DFT results

Calculations on subsurface Si_i in Mo(111) (1.9 Si atoms/nm², most stable site 2.15 to 4.3 Å deep) with rev-vdW-DF2 yield a signed vertical distance of Si above the clean slab's top atoms of -4.21 Å, a nearest-neighbor Si–Mo distance of 2.20 Å and an AIM atomic charge q_Si of -0.09 e.